formula; space group; system; functional; 50% thermal conductivity accumulation frequency [cm-1]; 90% thermal conductivity accumulation frequency [cm-1]
ZnInMoO4; Imma, orthorhombic; T = 600 K; r²SCAN+U; 55; 140